Task: estimate the r2SCAN+rVV10 result for the (001) facet of CuCaLi3Te3 (No. 11).
Answer: surface energy 0.3 J/m2

Task: estimate the r2SCAN+U result for the (10-14) facet of Ni3Na2Cl8 (No. 166).
Answer: surface energy 0.3 J/m2

Task: estimate the r2SCAN result for the (121) facet of NbSc2MgO5N (No. 1).
Answer: surface energy 1.5 J/m2

Q: What does r2SCAN+rVV10 give for the (001) facet of SnHgSe (No. 67)?
A: The surface energy is 0.3 J/m2.

Q: What does r2SCAN+rVV10 give for the (101) surface of AsCl5 (P4/nmm) (remark: perhaps lowered by a distortion)?
A: The surface energy is 0.1 J/m2.

Task: estimate the r2SCAN result for the (110) facet of Mn4YC4 (No. 87).
Answer: surface energy 2.0 J/m2

Task: estimate the r2SCAN result for the (112) facet of Pt2Ni5 (No. 12).
Answer: surface energy 1.9 J/m2

Task: estimate the r2SCAN+rVV10 result for the (201) surface of Bi2Mg10Te7 (C2).
Answer: surface energy 0.5 J/m2

Q: What does r2SCAN give for the (10-14) surface of KNbTe2 (R-3m) (remark: perhaps lowered by a distortion)?
A: The surface energy is 0.2 J/m2.

Task: estimate the r2SCAN result for the (01-11) facet of Pd3Ni2 (No. 164).
Answer: surface energy 1.5 J/m2

Q: What does r2SCAN give for the (231) facet of Co4V (No. 87)?
A: The surface energy is 2.7 J/m2.

Q: What does r2SCAN give for the (11-20) facet of ordered Hf0.5Zr0.5O (No. 174)?
A: The surface energy is 1.8 J/m2.

Task: estimate the r2SCAN+rVV10 result for the (101) facet of CuBaLi3Te3 (No. 25).
Answer: surface energy 0.5 J/m2

Q: What does r2SCAN give for the (041) facet of PdCo (No. 63)?
A: The surface energy is 1.8 J/m2.

Task: estimate the r2SCAN result for the (111) surface of ZrWN2 (Pnma).
Answer: surface energy 2.1 J/m2

Task: estimate the r2SCAN result for the (101) surface of HfZn3 (I4/mmm).
Answer: surface energy 1.6 J/m2